Calculated properties

compound; case; method; remark; result
thermal ALD of RuAl on Al/Ru-terminated RuAl(110) from Ru(tmm)(CO)3, then AlH(CH3)2; doses: 10 Pa for 2 s then 100 Pa for 10 s, with 5 s purges, tmm: trimethylenemethane; a mean-field microkinetic model on rev-vdW-DF2 (worse than guessing on published processes); "this model missed its lab check; the model has no sink for the precursor's carbon, so any that stays limits growth; the cycles deposit an excess of the co-reactant's metal, with solid C favoured; the co-reactant alone keeps depositing its own metal"; "net GPC (Al, 200 °C) 160 atoms/nm²; net GPC (Ru, 200 °C) 0.088 atoms/nm²"
hafnon (HfSiO4); O-site F complexed with a Si antisite on the Hf site, charge 0, spin 1/2, about C1 symmetry, nucleus: O with 2 Si at 1.67 to 1.75 Å and 1 Hf at 2.25 Å, 1.75 Å from the atom with the most spin; PBEsol on HSE06 geometries; -; "a_iso(¹⁷O) -18.3 MHz; axial component of the ¹⁷O hyperfine tensor, (A∥ − A_iso)/2 -5.90 MHz; ¹⁷O nuclear quadrupole coupling e²Qq/h 4.18 MHz; Voronoi spin population of the atom 0.034 electrons"
pristine (110) surface of rutile TiO2; ordered monolayer of the thiol C11H24S (R-SH → RS* + H*, R = undecyl, H* on a surface anion); BEEF-vdW on rev-vdW-DF2 geometries; "this kind of calculation missed its lab check; sensitive to the slab's thickness; at one density or more, not every molecule is bonded to the surface; at one density or more, protons moved, so the layer isn't quite the equation's product"; most favourable monolayer density in terms of energy per molecule (of 2.61, 3.49 and 5.23) 2.61 molecules/nm²
amorphous In-Zn-O with In:Zn = 1:2; "Zn atom (bonded to 3 O and 1 H; to 4 O without the defect; 1.94 Å from the defect) at an O vacancy holding two H (charge +2; as one H on metal and a hydroxyl; the missing O was bonded to 1 In and 3 Zn; nearest metals Zn at 1.9 Å, Zn at 2.0 Å, In at 2.2 Å, Zn at 2.2 Å and Zn at 2.8 Å)"; HSE06 on r2SCAN geometries; "such values missed their lab check; a learned potential made the glass"; ⁶⁷Zn C_Q 37.2 MHz
wurtzite InN; K interstitial; DD-RSH-CAM; "a lower state may be missing; this method missed its lab check"; "most positive thermodynamically stable charge state 1 e; lowest value of q among the stable charge states 0.00 e"
hydroxylated wurtzite ZnO(0001) surface with 5.6 OH per nm² in bridge sites; "surface O atom (bonded to 2 Zn, and to Sn of the adsorbate; 0.2 Å above the adsorbate-free surface's top heavy atom) beside the adsorbed product of the step O-Sn(OMe)3* + H2O → O-Sn(OH)(OMe)2* + MeOH (earlier: Sn(OMe)4 monomer binds at O-H and loses OMe as MeOH), surface coverage 0.92 nm⁻²"; HSE06 ΔSCF on r2SCAN+rVV10 geometries; "its lab check passed, but had no case like this; the slab has an unscreened polarization field; the slab's own field lowers the top's lines by roughly 0.2 eV against the substrate's; the product may have lower forms"; "O 1s core-level binding energy (CLBE, from the surface's pre-adsorption vacuum level, aligned to one measured peak) 532.72 eV; O 1s relative binding energy (substrate line set to zero) -0.39 eV"
SiO2 layer on Si0.75Ge0.25(001) strained to match silicon in-plane; Si dangling bond (backed by two Si and one Ge, a model of the Pb1 centre) near the interface, 1.0 Å into the Si0.75Ge0.25 from interface 1, total charge 0, reaction: Si-H + HCl → Si-Cl + H2; DFT (r2SCAN); "one path at one site in one model; not checked against measurements"; "forward reaction barrier 1.12 eV; reverse activation energy 0.92 eV; reaction energy 0.20 eV"
reaction MoCp2* + H* → Mo(Cp)* + CpH* on Si-terminated hexagonal MoSi2(10-11); -; harmonic transition-state theory on r2SCAN+rVV10//rev-vdW-DF2; "the same calculation in rev-vdW-DF2 missed its lab check on barriers; the path may rise further; only an estimate, as no saddle converged"; log10 of the reverse rate coefficient in s⁻¹ per surface site at 300 °C, for unit coverages of the reacting species -2.3